Computed values

Task: estimate the r2SCAN+rVV10 result for the etch step (*O)Si(OH)3 + HCOOH(g) → *OH + Si(OCHO)(OH)3(g) (HCOOH breaking the last Si-O back bond; once the site has reacted with 2 H2O) on α-cristobalite SiO2(101) with 4.9 single silanols per nm² (1.63 nm² cell) (remark: not checked against measurements).
Answer: reactant adsorption energy (negative if bound) -0.88 eV, overall reaction energy (isolated reactants to isolated products) 0.89 eV, reaction energy ΔE at the most favourable site found (isolated reactants to isolated products) 0.77 eV, ΔE$_{rxn}$ from isolated reactants to adsorbed products (before desorption) -0.35 eV and energy required to desorb the volatile reaction product 1.24 eV

Task: estimate the RPBE//r2SCAN+rVV10 result for the etch step (*Si)SiCl3 + HF(g) → *SiH + SiCl3F(g) (HF breaking the last Si-Si back bond) on Si(111):H with one H per top Si (simulation cell with a 1.15 nm² cross-section parallel to the surface) (remark: not checked against measurements).
Answer: adsorption energy before reaction (negative if bound) -0.01 eV, overall reaction energy, separated reactants to separated products -1.42 eV, energy of reaction from the isolated reactants to the adsorbed products, without desorption -1.37 eV and desorption energy of the gaseous reaction product -0.05 eV

Task: estimate the RPBE//r2SCAN+rVV10 result for the reaction SiMe3(NMe2) → SiMe3* + NMe2* (dissociative adsorption) on bare MgO(100) surface (cell cross-section 1.41 nm² parallel to the surface) (remark: not checked against measurements).
Answer: adsorption energy before reaction (negative if bound) 0.57 eV and reaction energy relative to the separated reactants 1.97 eV

Task: estimate the rev-vdW-DF2//r2SCAN+rVV10 result for the etch step (*N)2SnF2 + HCl(g) → (*N)SnClF2 + *NH (HCl breaking the Sn-N back bond; once the site has reacted with 1 HF; Sn in place of the reacting Si atom; the site also has a dative bond to *NH2) on (0001) face of beta-Si$_3$N$_4$ carrying 6.0 NH$_2$ and 6.0 NH groups per square nanometer (computational cell spanning 1.50 nm² in the surface plane) (remark: not checked against measurements; a lower adsorbed state, with the proton already passed, may exist; a proton is already shared or passed in the adsorbed state).
Answer: reactant adsorption energy (negative if bound) -0.96 eV

Task: estimate the ωB97M-V//r2SCAN+rVV10 result for the etch step CH3Cl(g) → CH3 (on 1 O) + Cl (on 1 Al) (CH3Cl breaking its C-Cl bond) on α-Al$_2$O$_3$ (0001), clean surface (simulation cell with a 1.37 nm² cross-section parallel to the surface) (remark: not checked against measurements).
Answer: adsorption energy before reaction (negative if bound) -0.93 eV and reaction energy from the separated reactants to the product -1.87 eV

Q: What does rev-vdW-DF2//r2SCAN+rVV10 give for the reaction O-H* + SiH3(NiPr2) → O-SiH3* + HNiPr2 (first ligand exchange) on a-InGaZnO$_4$ with 6.9 OH/nm² (cell cross-section 1.16 nm² parallel to the surface) (remark: not checked against measurements; one patch of a glass that a learned potential made)?
A: The adsorption energy before reaction (negative if bound) is -0.78 eV, the reaction energy ΔE, separated reactants → separated products is -0.70 eV and the reaction energy ΔE, separated reactants → separated products, at the most favorable site found is -0.84 eV.

Task: estimate the RPBE//r2SCAN+rVV10 result for the reaction Pt(MeCp)Me3 → C9H15Pt* + H* (dissociative adsorption) on clean (111) surface of Ir (cell cross-section 1.02 nm² parallel to the surface) (remark: not checked against measurements).
Answer: adsorption energy before reaction (negative if bound) 0.45 eV, reaction energy relative to the separated reactants 0.63 eV and reaction energy at the most stable site found, from separated reactants to product 0.54 eV

Q: What does rev-vdW-DF2//r2SCAN+rVV10 give for the reaction NH3 → NH2* + H* (dissociative adsorption) on Ru(0001) with O adatoms occupying one in four hcp hollows in a (2×2) array (cell cross-section 1.01 nm² parallel to the surface) (remark: not checked against measurements)?
A: The adsorption energy before reaction (negative if bound) is -1.50 eV, the reaction energy relative to the separated reactants is -0.32 eV and the reaction energy at the most stable site found, from separated reactants to product is -0.95 eV.

Q: What does HSE06-D3(BJ)//r2SCAN+rVV10 give for the reaction NH3(g) → NH2* + H* (dissociative adsorption; NH2 goes to the Al atom and H to the N atom) at two bonded surface atoms (bare Al and bare N) on clean (10$\bar{1}$0) face of GaN (cell cross-section 1.32 nm² parallel to the surface) (remark: not checked against measurements)?
A: The adsorption energy before reaction (negative if bound) is -1.99 eV.

Q: What does HSE06-D3(BJ)//r2SCAN+rVV10 give for the reaction Si2H6(g) → Si2H5* + H* (dissociative adsorption) at two bonded surface atoms (bare Ge and bare Ge) on otherwise H-covered Si(110) (1.25 nm² cell) (remark: not checked against measurements)?
A: The adsorption energy before reaction (negative if bound) is -0.58 eV and the reaction energy relative to the separated reactants is -1.98 eV.

Task: estimate the r2SCAN+rVV10 result for the etch step *TiF2 + HF(g) → *TiF2-F + H (on 1 O) (HF splitting its H-F bond; once the site has reacted with 2 HF) on bare anatase TiO$_2$(101) (simulation cell with a 1.16 nm² cross-section parallel to the surface) (remark: not checked against measurements).
Answer: adsorption energy before reaction (negative if bound) -0.75 eV and reaction energy from the separated reactants to the product -0.45 eV

Task: estimate the r2SCAN+rVV10 result for the etch step CF4(g) → CF3 (on 1 O) + F (on 2 Zn) (CF4 breaking its C-F bond) on bare wurtzite ZnO(10-10) (1.34 nm² cell) (remark: not checked against measurements).
Answer: reactant adsorption energy (negative if bound) -0.34 eV and reaction energy from separated reactants to product -1.71 eV

Task: estimate the rev-vdW-DF2//r2SCAN+rVV10 result for the etch step HCl(g) → Cl (on 1 Hf) + H (on 1 O) (HCl splitting its H-Cl bond, starting over Hf and O) on hydroxylated monoclinic HfO$_2$(001), with 7.6 bridging OH per nm² (simulation cell with a 1.06 nm² cross-section parallel to the surface) (remark: not checked against measurements).
Answer: adsorption energy before reaction (negative if bound) -0.34 eV and reaction energy from the separated reactants to the product -1.35 eV

Q: What does HSE06-D3(BJ)//r2SCAN+rVV10 give for the reaction GeH4(g) + H* → GeH3* + H2(g) (exchange with a surface group; the molecule's Ge atom gives one of its own H atoms to the leaving group, and takes the surface's) at a surface Si atom on H-covered Si(001)-2×1, with one P atom just under the site (cell cross-section 2.36 nm² parallel to the surface) (remark: not checked against measurements; its electronic state is in doubt)?
A: The adsorption energy before reaction (negative if bound) is -0.30 eV and the reaction energy ΔE, separated reactants → separated products, at the most favorable site found is -0.40 eV.

Task: estimate the RPBE//r2SCAN+rVV10 result for the etch step *Ti + *OH + HCl(g) → *Ti-Cl + H2O(g) (HCl turning OH into H2O) on TiN(111), with a full layer of O in the places of the next N, and H on one O in three (simulation cell with a 0.93 nm² cross-section parallel to the surface) (remark: not checked against measurements).
Answer: adsorption energy before reaction (negative if bound) -0.17 eV and ΔE$_{rxn}$ (separated reactants → separated products, most favourable site found) 0.10 eV

Task: estimate the HSE06-D3(BJ)//r2SCAN+rVV10 result for the reaction B(CH3)3(g) → B(CH3)2* + CH3* (dissociative adsorption; B(CH3)2 goes to the C atom and CH3 to the Si atom) at an atom of a step's edge and a top atom bonded to it (bare C and bare Si) on 4H-SiC(0001) with bilayer-height steps and H termination away from the reaction site (cell cross-section 2.62 nm² parallel to the surface) (remark: not checked against measurements).
Answer: adsorption energy before reaction (negative if bound) -0.57 eV and reaction energy relative to the separated reactants -2.66 eV